r2SCAN meta-GGA gives HfIrPt (space group Cmcm) a Hf 5d orbital occupancy per atom of 2.9, a barycentre of the filled part of the Hf 5d band referenced to the Fermi energy of -3.38 eV, an Ir 5d orbital occupancy per atom of 8.0, a barycentre of the filled part of the Ir 5d band referenced to the Fermi energy of -2.79 eV, a Pt 5d orbital occupancy per atom of 8.8 and a barycentre of the filled part of the Pt 5d band referenced to the Fermi energy of -4.13 eV.